| Compound | Symmetry | System | Theory | Remark | Result |
|---|---|---|---|---|---|
| Ta3Mo2 | I4/mmm | (110) surface, 9.1 Å film | r2SCAN+SOC | - | mean density of states in a window of roughly ±0.2 eV centred on EF 0.788 states/eV per atom |
| Fe4Ir | I4/m | (110) facet, 4.6 Å thin film | r2SCAN | - | mean density of states in a window of roughly ±0.2 eV centred on EF 0.861 states/eV per atom; near-EF spin polarization -44.22 %; highest spin magnetic moment among all atomic sites 3.166 μB |
| NbW3Mo2 | P4/mmm | - | PBEsol | - | mean density of states in a window of roughly ±0.2 eV centred on EF 0.475 states/eV per atom; shear modulus (VRH average) 131.6 GPa; E_Hill 342.0 GPa; elastic stiffness constant C11 500.1 GPa; elastic stiffness constant C12 180.2 GPa; elastic stiffness constant C13 172.6 GPa |
| Zr2NbIn | P4/mmm | (110) facet, 7.5 Å thin film | r2SCAN | - | mean density of states in a window of roughly ±0.2 eV centred on EF 1.126 states/eV per atom |
| Ta2NbSi2 | P4/mbm | (100) facet, 10.0 Å thin film | PBEsol | - | mean density of states in a window of roughly ±0.2 eV centred on EF 0.634 states/eV per atom |
| PtCu8 | I4/mmm | (001) facet, 5.4 Å thin film | PBEsol | doubtful | mean density of states in a window of roughly ±0.2 eV centred on EF 0.337 states/eV per atom |
| Ti2TaMo6 | C2/m | - | r2SCAN | - | mean density of states in a window of roughly ±0.2 eV centred on EF 0.834 states/eV per atom |
| La3Rh2PtSn3 | P-62m | (10-10) facet, 6.5 Å thin film | HSE06 | - | mean density of states in a window of roughly ±0.2 eV centred on EF 0.409 states/eV per atom |
| CoGe2 | I4/mcm | (101) facet, 5.6 Å thin film | HSEsol | - | mean density of states in a window of roughly ±0.2 eV centred on EF 0.287 states/eV per atom |
| CaZn | R-3m | - | TM | - | mean density of states in a window of roughly ±0.2 eV centred on EF 0.776 states/eV per atom; average Fermi velocity 4.942 10⁵ m/s |
| ZrAuIn | P-62m | (10-10) facet, 18.7 Å thin film | PBEsol | - | mean density of states in a window of roughly ±0.2 eV centred on EF 0.704 states/eV per atom |
| SrFeCoSi2 | I-4m2 | (100) facet, 7.9 Å thin film | r2SCAN | - | mean density of states in a window of roughly ±0.2 eV centred on EF 0.437 states/eV per atom; near-EF spin polarization 6.72 %; highest spin magnetic moment among all atomic sites 2.294 μB |
| CaFeC | P4/nmm | (101) facet, 12.6 Å thin film | optB86b-vdW | - | mean density of states in a window of roughly ±0.2 eV centred on EF 0.619 states/eV per atom |
| V3WCr | C2/m | (001) surface, 11.7 Å film | r2SCAN | - | mean density of states in a window of roughly ±0.2 eV centred on EF 0.934 states/eV per atom |
| CaSc4Pd5 | - | (110)-cut slab, about 9 Å thick, orientation given in the ordered crystal's axes, with strontium in place of the outermost calcium | r2SCAN | - | mean density of states in a window of roughly ±0.2 eV centred on EF 0.600 states/eV per atom |
| GdSi | Pnma | (010) facet, 3.8 Å thin film | r2SCAN | - | mean density of states in a window of roughly ±0.2 eV centred on EF 0.518 states/eV per atom; near-EF spin polarization 29.90 %; highest spin magnetic moment among all atomic sites 7.121 μB |
| PdIn | P2_13 | - | r2SCAN+D3(BJ)-ATM | doubtful | mean density of states in a window of roughly ±0.2 eV centred on EF 0.270 states/eV per atom |
| ScV2Ga4 | I4/mmm | - | HSE06 | - | mean density of states in a window of roughly ±0.2 eV centred on EF 0.334 states/eV per atom |
| Sc6Ru5Co | Immm | (001) surface, 20.0 Å film | r2SCAN | - | mean density of states in a window of roughly ±0.2 eV centred on EF 0.738 states/eV per atom |
| NiAl2 | Immm | (100) facet, 7.8 Å thin film | TM | - | mean density of states in a window of roughly ±0.2 eV centred on EF 0.319 states/eV per atom |
| Sn2AsTe | R3m | (11-20) facet, 6.1 Å thin film | PBEsol | - | mean density of states in a window of roughly ±0.2 eV centred on EF 0.353 states/eV per atom |
| Sc2RuCo | Fm-3m | (110) surface, 6.6 Å film | HSE12s | - | mean density of states in a window of roughly ±0.2 eV centred on EF 0.674 states/eV per atom |
| face-centered cubic Pt | - | (111) facet, 9.0 Å thin film | HSE06 | - | mean density of states in a window of roughly ±0.2 eV centred on EF 1.211 states/eV per atom |
| ScPdCuSn | F-43m | (110) surface, 9.1 Å film | PBEsol | - | mean density of states in a window of roughly ±0.2 eV centred on EF 0.503 states/eV per atom |
| Co2Pd6Ni | Fmmm | (100) surface, 5.7 Å film | r2SCAN | - | mean density of states in a window of roughly ±0.2 eV centred on EF 0.748 states/eV per atom; near-EF spin polarization -56.72 %; highest spin magnetic moment among all atomic sites 2.338 μB |
| Y4Al2O | I4/mmm | (100) facet, 9.1 Å thin film | r2SCAN+rVV10 | - | mean density of states in a window of roughly ±0.2 eV centred on EF 0.712 states/eV per atom |
| Cr3Fe3GeAs2 | P-62m | (10-10) facet, 5.1 Å thin film | PBEsol | doubtful | mean density of states in a window of roughly ±0.2 eV centred on EF 1.030 states/eV per atom; near-EF spin polarization -1.74 %; highest spin magnetic moment among all atomic sites 2.921 μB |
| Zr3S2Se3Te | Cm | freestanding sheet, thickness of 2 layers | rVV10 | - | mean density of states in a window of roughly ±0.2 eV centred on EF 0.144 states/eV per atom |
| Sc5SeS5 | P-1 | (010) facet, 16.4 Å thin film | rVV10 | - | mean density of states in a window of roughly ±0.2 eV centred on EF 0.443 states/eV per atom |
| Ba3Pd4Zn4 | I-43m | (001) surface, 7.9 Å film | LDA | - | mean density of states in a window of roughly ±0.2 eV centred on EF 0.494 states/eV per atom |
| Pd2Au3In8 | Cmmm | (100) facet, 9.2 Å thin film | N12 | - | mean density of states in a window of roughly ±0.2 eV centred on EF 0.421 states/eV per atom |
| SrCa2Au | P4mm | (110) facet, 10.6 Å thin film | HSE12s+SOC | - | mean density of states in a window of roughly ±0.2 eV centred on EF 0.759 states/eV per atom |